| compound | symmetry | case | theory | calculated minimum direct band gap [eV] | experiment |
|---|---|---|---|---|---|
| CdCa₂S₃ | Immm | - | HISS | 1.889 | - |
| KLi5H4At2 | C222 | - | HSE | 4.308 | - |
| GaAlSe₅ | I-4 | at 1 GPa | r2SCAN+D3(BJ)-ATM | 2.105 | - |
| Zn₃MgS₂Se₂ | R3m | +0.5% uniaxial strain parallel to [0001] | GW (G0W0@r2SCAN) | 2.901 | - |
| Al₂GaScN₄ | Cmmm | -1% biaxial strain parallel to (100) | HSE | 3.561 | - |
| As4Se3Te3 | Cm | -1% biaxial strain in the (100) plane | M08-SO | 2.453 | - |
| Au₂ScYO₆ | P2/m | - | r2SCAN+rVV10 | 0.769 | - |
| Sn3S2Se4 | P-3m1 | on the lattice of Zr3S2Se4 | HSE | 1.687 | - |
| CuAgBa₂As₂ | P-6m2 | - | HSE | 0.702 | - |
| Al₂AsP | R3m | - | B3PW91 | 3.450 | - |
| SnAl₂MgO₆ | P-3m1 | keeping the MgGa₂SnO₆ lattice | r2SCAN+rVV10 | 0.458 | - |
| LiGe₂H₃O₅ | P1 | - | r2SCAN+D3(BJ) | 2.720 | - |
| lakargiite (ZrCaO₃) | - | - | GW (G0W0@r2SCAN) | 5.867 | - |
| VYS₄ | I4₁/a | - | r²SCAN | 0.663 | - |
| wurtzite CdSe | P6₃mc | - | HSE | 1.580 | band gap 1.7 eV (hexagonal) |
| Rb2NaTa3O9 | P-3m1 | on the lattice of K2NaTa3O9 | mBJ | 3.727 | - |